First-principles data

LDA run on Ti2CS2 (I4/mmm), +1% biaxial strain in the (001) plane, other dimensions held (remark: doubtful) finished: average DOS within approximately ±0.2 eV of the Fermi level = 0.296 states/eV per atom